Simulation summary

compound & method & remark & E$_a$ for hopping along the fast-diffusion direction [eV] \\
\hline
isolated Pt adatom on Pt(111) with 0.25 ML I & RPBE & not checked against measurements; a lower route may have been missed; the adatom is metastable, as it's lower once it enters or rearranges the surface; it may sink or react before it hops; the added element's arrangement is assumed & 0.614 \\
lone Sn ad-atom on Ir(100) & RPBE & the same calculation in r2SCAN+rVV10 missed its lab check on barriers & 0.615 \\
lone Ga ad-atom on Mo(110) & RPBE & the same calculation in r2SCAN+rVV10 missed its lab check on barriers & 0.371 \\
a single Ta adatom on Ru(0001) under 1.5% of biaxial compression & RPBE & not checked against measurements & 0.500 \\